{"formula": "bixbyite In₂O₃", "case": "Ti–vacancy complex (TiIn–VIn), charge -1, spin 1/2, on the In site with 6 O at a mean 2.18 Å and the In site with 6 O at a mean 2.19 Å, about C1 symmetry, nucleus: Ti with 6 O at 1.82 to 2.22 Å, part of the defect, 5.28 Å from the atom with the most spin", "xc": "PBEsol on HSE06 geometries", "remark": "this charge is never the stable one", "local spin population from Voronoi analysis [electrons]": -0.001}
{"formula": "pair of neutral Ti and Ta atoms in vacuum", "case": "lowest electronic state found, relative to the separate atoms", "xc": "scalar-relativistic PBE0", "remark": "not checked against measurements; lacks spin-orbit coupling, which matters here", "V(r = 1 Å) [eV]": 127.5, "V(r = 1.1 Å) [eV]": 77.44, "V(r = 1.2 Å) [eV]": 46.26, "V(r = 1.3 Å) [eV]": 26.75, "V(r = 1.4 Å) [eV]": 14.64, "V(r = 1.5 Å) [eV]": 7.216}